DFT results

Compound	Space group	Case	Method	Result
Ba2AuSi	Cmcm	-	r2SCAN	mean Bader basin volume (Ba) 30.9 Å³; mean Bader basin volume (Au) 42.5 Å³; mean Bader basin volume (Si) 35.5 Å³
La2PtAu3Ge4	P-4m2	-	r2SCAN	width of hyperbolic range 0.00 eV; mean interband ε2 from 800 to 2500 nm 30
Ti<sub>6</sub>BAs<sub>2</sub>	P-62m	-	r2SCAN	absorption of a small sphere in water (400 to 700 nm) 14 μm²/μm³; absorption of a small sphere in water (700 to 1350 nm) 4.0 μm²/μm³
Ni<sub>8</sub>Pt<sub>2</sub>Sn	C2/m	-	r2SCAN	plasma frequency 4.09 eV; rms Fermi velocity 2.62 ×10⁵ m/s; resistivity times mean free path 11.2 ×10⁻¹⁶ Ω m²; lowest plasma frequency 3.73 eV; highest plasma frequency 4.30 eV; resistivity times mean free path along best axis 9.54 ×10⁻¹⁶ Ω m²
DyCr<sub>2</sub>Si<sub>2</sub>	I4/mmm	-	r2SCAN	nearest neighbours (Si–Si) 2.38 Å; nearest neighbours (Cr–Si) 2.48 Å; nearest neighbours (Dy–Si) 3.05 Å
La<sub>8</sub>Ru<sub>3</sub>Ir<sub>2</sub>	C2/m	99Ru Mössbauer effect	r2SCAN	mean isomer shift against Ru metal 0.19 mm/s
BaNb<sub>2</sub>F<sub>12</sub>	P1	-	r2SCAN	volume 16 Å³ per atom
AcAlTeO<sub>6</sub>	P-31c	-	r2SCAN	mean Bader charge (Al) 2.59 e; mean Bader charge (Ac) 2.44 e; mean Bader charge (Te) 3.44 e; mean Bader charge (O) -1.41 e
Sb<sub>4</sub>As<sub>2</sub>Se<sub>3</sub>	C2/m	-	r2SCAN+rVV10	shear modulus 21.7 GPa; Young's modulus 53.6 GPa; Poisson ratio 0.23; density 5.83 g/cm³; hydrostatic bulk modulus 26.8 GPa; universal anisotropy index 2.9
Zr9Re4P	P63/mmc	-	r2SCAN	nearest neighbours (Re–Re) 2.69 Å; nearest neighbours (Zr–P) 2.69 Å; nearest neighbours (Zr–Re) 2.93 Å
Ti2IrB2	P4/mbm	-	r2SCAN	wavelength (dip in reflectance) 490 nm; reflectance (dip in reflectance) 44 %
ScHfCoZn	P4mm	-	r2SCAN	elastic constant (C11) 181 GPa; elastic constant (C12) 67.4 GPa; elastic constant (C13) 76.3 GPa; elastic constant (C33) 170 GPa; elastic constant (C44) 76.7 GPa; elastic constant (C66) 75.2 GPa
Pd<sub>2</sub>Au<sub>3</sub>Ga<sub>2</sub>	C2/m	-	r2SCAN	interband ε2 (3 eV) 10; interband ε2 (5 eV) 7.1
C<sub>7</sub>H<sub>6</sub>CuN<sub>4</sub>	Cmcm	-	r2SCAN+rVV10	energy above hull 271 meV/atom; cohesive energy 4.98 eV/atom; density 1.84 g/cm³
Ba<sub>7</sub>Ta<sub>3</sub>O<sub>15</sub>	P1	-	HSE06	calculated least direct gap 2.12 eV; calculated band gap with spin-orbit coupling 2.07 eV
LiTlPuCl<sub>5</sub>	C2/c	-	r2SCAN+rVV10	sizes of spin moments (with spin-orbit coupling, Pu) 4.55 μB; net spin moment (with spin-orbit coupling) 4.86 μB per formula unit